Task: estimate the r²SCAN result for 1H-AlCaSi [P-6m2, no. 187].
Answer: logarithmic mean energy of the phonons that couple in r2SCAN 10.9 meV, London penetration depth without defects in r2SCAN 62 nm, coherence length without defects in r2SCAN 99 nm, spread of the superconducting gap over the Fermi surface in r2SCAN 65 % and product of λ and the phonons' mean square energy in r2SCAN 230 meV²

Task: estimate the r²SCAN result for tetragonal ZrY4N5 [I4/m, no. 87].
Answer: logarithmic mean energy of the phonons that couple in r2SCAN 33.4 meV, London penetration depth without defects in r2SCAN 57 nm, coherence length without defects in r2SCAN 3915 nm and product of λ and the phonons' mean square energy in r2SCAN 612 meV²

Q: What does r²SCAN give for Nb2InC MAX phase [P63/mmc]?
A: The logarithmic mean energy of the phonons that couple in r2SCAN is 23.7 meV, the London penetration depth without defects in r2SCAN is 55 nm, the coherence length without defects in r2SCAN is 1512 nm and the product of λ and the phonons' mean square energy in r2SCAN is 431 meV².

Task: estimate the r²SCAN result for tetragonal W5V3 [P4/mmm, no. 123].
Answer: logarithmic mean energy of the phonons that couple in r2SCAN 20.9 meV and product of λ and the phonons' mean square energy in r2SCAN 145 meV²